First-principles data

* monoclinic intermetallic Sr2Au3Ag in Cm, no. 8, (010) surface plane, 4.7 Å slab: HSE06 hybrid DFT (remark: doubtful: it includes the strain energy of another functional's geometry) surface energy 0.8 J/m²
* rhombohedral CsICl6 in R-3m, no. 166, (11-20) surface plane, 15.0 Å slab: r2SCAN meta-GGA surface energy 0.0 J/m²
* tetragonal intermetallic NbRh4Al5 in P4/mmm, no. 123, (110) surface plane, 8.3 Å slab: HISS (remark: doubtful: it includes the strain energy of another functional's geometry) surface energy 2.2 J/m²
* orthorhombic intermetallic La2IrPd in Amm2, no. 38, (010) surface plane, 5.9 Å slab: mBEEF (remark: doubtful: it includes the strain energy of another functional's geometry) surface energy 1.1 J/m²
* monoclinic intermetallic PtPd2Ag6 in C2/m, no. 12, (100) surface plane, 16.9 Å slab: HSE06 hybrid DFT (remark: doubtful: it includes the strain energy of another functional's geometry) surface energy 1.1 J/m²
* tetragonal LaPdZnGe2 (lanthanum palladium zinc germanide) in I-4m2, no. 119, (100) surface plane, 8.4 Å slab: PET-OMAD-S (machine-learned potential) surface energy 1.1 J/m²
* monoclinic PtGeSb in P21/c, no. 14, (010) surface plane, 12.9 Å slab: PET-MAD-S 1.6 (machine-learned potential) surface energy 1.1 J/m²
* cubic SnCoGe (tin cobalt germanide) in F-43m, no. 216, (110) surface plane, 18.7 Å slab: HSEsol (remark: doubtful: it includes the strain energy of another functional's geometry) surface energy 1.3 J/m²
* tetragonal intermetallic Hf4ZrCu in P4/mmm, no. 123, (110) surface plane, 8.8 Å slab: r2SCAN meta-GGA surface energy 1.8 J/m²
* tetragonal intermetallic Ti4TaRu3Al2 in P4mm, no. 99, (110) surface plane, 6.4 Å slab: r2SCAN meta-GGA surface energy 2.1 J/m²
* hexagonal TiPdSi (titanium palladium silicide) in P-62m, no. 189, (10-10) surface plane, 9.2 Å slab: HSE06 hybrid DFT (remark: doubtful: it includes the strain energy of another functional's geometry) surface energy 2.1 J/m²
* tetragonal In2AlTe4 (indium aluminum telluride) in I-42m, no. 121, (101) surface plane, 11.3 Å slab: r2SCAN meta-GGA surface energy 0.2 J/m²
* orthorhombic intermetallic NbRu3Ni2Al4 in Amm2, no. 38, (010) surface plane, 8.4 Å slab: SevenNet-0 (machine-learned potential) surface energy 1.7 J/m²
* Ni2AuIn in P6mm, (10-10) surface, 5.8 Å film: HSEsol (remark: doubtful: it includes the strain energy of another functional's geometry) surface energy 1.3 J/m²
* tetragonal GeSiC in I41md, no. 109, (110) surface plane, 3.6 Å slab: rev-vdW-DF2 (remark: doubtful: it includes the strain energy of another functional's geometry) surface energy 1.4 J/m²
* tetragonal intermetallic Ir5Pt in P4/mmm, no. 123, (101) surface plane, 10.6 Å slab: r2SCAN+SOC (remark: doubtful: it includes the strain energy of another functional's geometry) surface energy 2.7 J/m²
* orthorhombic Mo2Si3C5 in Imm2, no. 44, (010) surface plane, 15.3 Å slab: PET-MAD-S 1.6 (machine-learned potential) surface energy 1.8 J/m²
* tetragonal intermetallic Pd3AuZn4 in P4/mmm, no. 123, (110) surface plane, 4.1 Å slab: DFT (PBEsol) surface energy 1.4 J/m²
* TiAl2 in Pmmn, (010) surface, 9.4 Å film: DFT-LDA (remark: doubtful: it includes the strain energy of another functional's geometry) surface energy 1.8 J/m²
* Mg2Cd2ZnS5 in Cm, (010) surface, 4.0 Å film: SevenNet-l3i5 (machine-learned potential) surface energy 0.4 J/m²
* HfTiMoPd in P4mm, (110) surface, 6.8 Å film: PET-OMAD-S (machine-learned potential) surface energy 2.0 J/m²
* cubic intermetallic Y2PdGa in Fm-3m, no. 225, (110) surface plane, 7.4 Å slab: r2SCAN+D3(BJ)-ATM surface energy 1.2 J/m²
* HfVAu4 in P4/mmm, (110) surface, 9.8 Å film: DFT (PBEsol) surface energy 1.3 J/m²
* orthorhombic Rb2PdO2 (rubidium palladium oxide) in Immm, no. 71, (010) surface plane, 12.3 Å slab: DFT (PBEsol) surface energy 0.7 J/m²
* tetragonal Hf2Ti2BiSb (hafnium titanium bismuth antimonide) in I4mm, no. 107, (100) surface plane, 7.9 Å slab: r2SCAN+SOC (remark: doubtful: it includes the strain energy of another functional's geometry) surface energy 1.6 J/m²
* orthorhombic intermetallic NiCuAl in Cmcm, no. 63, (001) surface plane, 7.6 Å slab: DFT (PBEsol) surface energy 2.1 J/m²
* FeCoPtNi in I-4m2, (100) surface, 5.5 Å film: r2SCAN meta-GGA surface energy 2.4 J/m²
* tetragonal Rb2NiH4 (rubidium nickel hydride) in I4/mmm, no. 139, (100) surface plane, 14.6 Å slab: GAM surface energy 0.2 J/m²
* trigonal TiSi2C3 in P3m1, no. 156, (11-20) surface plane, 4.7 Å slab: HSE06 hybrid DFT (remark: doubtful: it includes the strain energy of another functional's geometry) surface energy 2.6 J/m²
* hexagonal intermetallic VPt3 in P63/mmc, no. 194, (0001) surface plane, 6.7 Å slab: r2SCAN meta-GGA surface energy 1.8 J/m²
* orthorhombic Hf2TiN (hafnium titanium nitride) in Immm, no. 71, (010) surface plane, 6.1 Å slab: r2SCAN meta-GGA surface energy 2.0 J/m²
* Sr4In2Ga in R-3m, (10-11) surface, 14.3 Å film: r2SCAN meta-GGA surface energy 0.7 J/m²